First-principles data

With SG4, we obtain for Cs$_2$O$_4$RbTc (No. 121) (remark: doubtful: the cell and its end members may not have kept one structure) an energy of mixing from Cs3TcO4 and Rb3TcO4 in the I-42m structure of 10.85 meV/atom.